DFT results

wurtzite-structure Al0.75Sc0.25N with 8.33% of its cation sites occupied by B, (0001) film, +1% epitaxial strain, one Al32Sc12B4N48 SQS supercell, single-domain state / PBEsol (remark: not checked against measurements) / second-order elastic constant C11: 275 GPa / second-order elastic constant C12: 129 GPa / second-order elastic constant C13: 117 GPa / second-order elastic constant C33: 195 GPa / second-order elastic constant C44: 100 GPa
wurtzite GaN:Hf with 12.5% cation-site substitution and 4.17% of cation sites vacant for charge compensation, σ = 0, monodomain, single SQS configuration, Ga40Hf6N48 / PBEsol (remark: not checked against measurements) / second-order elastic constant C11: 288 GPa / second-order elastic constant C12: 125 GPa / second-order elastic constant C13: 98 GPa / second-order elastic constant C33: 275 GPa / second-order elastic constant C44: 78 GPa